We ran HSEsol on orthorhombic Cd1 Cu2 Ge1 S2 Se2 (space group #42) and found that its calculated electronic band gap is 1.15 eV.